Formula	Case	Functional	Remark	Relative enthalpy ΔH at 298 K (isolated reactants taken as zero) [kJ mol⁻¹]
the reactant complex of the gas-phase ligand exchange SiH3N(CH3)2 + Zn(C2H5)2 → SiH3CH2CH3 + Zn(N(CH3)2)(C2H5)	singlet	PW6B95-D3(BJ)//ωB97X-D3(BJ)	not checked against measurements	-25.7
reactant complex of the gas-phase reaction Ru(cyclo[CHCHCHCHN])(EtCp) + Si(OH)4 → Ru(OSi(OH)3)(EtCp) + cyclo[CHCHCHCHNH]	singlet; second reactant: a molecular model of a silanol, in a model with no Si-H; surface modeled: silica	r²SCAN-D4//ωB97X-D3(BJ)	not checked against measurements	-49.8
post-reaction complex of the ligand exchange Nb(CH3O)5 + AlH3 → NbH(CH3O)4 + AlH2(CH3O) in the gas phase	in the singlet electronic state	PW6B95-D3(BJ)//ωB97X-D3(BJ)	not checked against measurements	-195.8
reactant complex for gas-phase abstraction from WO2Cl2 by atomic hydrogen to give WO2Cl and HCl	multiplicity = 2	r²SCAN-D4//ωB97X-D3(BJ)	not checked against measurements; strong spin-orbit coupling is left out	-3.0
product complex of the gas-phase reaction Si(CH3)3(NHSi(CH3)3) + Si(O)(OSiH3)3 → Si(CH2)(CH3)2(NHSi(CH3)3) + Si(OH)(OSiH3)3	doublet; second reactant: a molecular model of a non-bridging oxygen, which is an Si-O radical; surface modeled: silica	ωB97M-V//ωB97X-D3(BJ)	not checked against measurements	-127.6
reactant complex of the gas-phase reaction Ru(EtCp)(dmpd) + Si(OH)4 → Ru(OSi(OH)3)(dmpd) + EtCpH	singlet; second reactant: a molecular model of a silanol, in a model with no Si-H; surface modeled: silica; EtCpH: 1-ethylcyclopentadiene, dmpd: 2,4-dimethylpentadienyl	ωB97M-V//ωB97X-D3(BJ)	not checked against measurements	-39.3
product complex of the gas-phase protolysis Pt(MeCp)(CH3)3 + N2H4 → Pt(NH2NH)(CH3)3 + MeCpH	singlet; MeCpH: 1-methylcyclopentadiene	PW6B95-D3(BJ)//ωB97X-D3(BJ)	not checked against measurements	68.8
ligand-exchange intermediate for NbI5(g) + AlH(CH3)2(g) → NbHI4(g) + Al(CH3)2I(g)	total spin 0, having both the existing and the new bonds	ωB97M-V//ωB97X-D3(BJ)	not checked against measurements	-140.1
ligand-exchange intermediate for IrF6(g) + BH3(g) → IrHF5(g) + BH2F(g)	quartet, whose only reacting bonds are the old Ir-F and the new B-F	r²SCAN-D4//ωB97X-D3(BJ)	not checked against measurements; strong spin-orbit coupling is left out	-17.7
the reactant complex of the gas-phase reaction Hf(CH3O)(MeCp)2(CH3) + C6H5OH → Hf(OC6H5)(CH3O)(MeCp)(CH3) + MeCpH	singlet; second reactant: a molecular model of a phenolic hydroxyl; surface modeled: an oxidised carbon mask, or a resist; MeCpH: 1-methylcyclopentadiene	r²SCAN-D4//ωB97X-D3(BJ)	not checked against measurements	-40.4
the reactant complex of the gas-phase oxygen transfer Ru(dmbd)(CO)2 + N2O → RuO(dmbd)(CO)2 + N2	singlet; dmbd: 2,3-dimethylbutadiene	ωB97M-V//ωB97X-D3(BJ)	not checked against measurements	-56.8
the reactant complex of the gas-phase ligand exchange MoH2Cp2 + Al(CH3)3 → MoH2(CH3)Cp + Al(CH3)2Cp	singlet	ωB97M-V//ωB97X-D3(BJ)	not checked against measurements	-71.5
reactant complex of the gas-phase ligand exchange NiCp2 + Al(CH3)3 → Ni(CH3)Cp + Al(CH3)2Cp	total spin 1	PBE0-D3(BJ)//ωB97X-D3(BJ)	not checked against measurements	-16.3
reactant complex for gas-phase abstraction from AlH(CH3)2 by atomic hydrogen to give AlH(CH2)(CH3) and H2	multiplicity = 2	r²SCAN-D4//ωB97X-D3(BJ)	not checked against measurements	-61.7
Ga(CH3)3···N2H4 precursor complex on the gas-phase protolysis pathway to Ga(NH2NH)(CH3)2 + CH4	in the singlet electronic state	ωB97M-V//ωB97X-D3(BJ)	not checked against measurements	-75.8
reactant complex of the gas-phase oxidative addition Rh(acac) + HCl → RhH(acac)Cl	triplet; acac: acetylacetonate	r²SCAN-D4//ωB97X-D3(BJ)	not checked against measurements; a ground state's spin is unsure	-68.3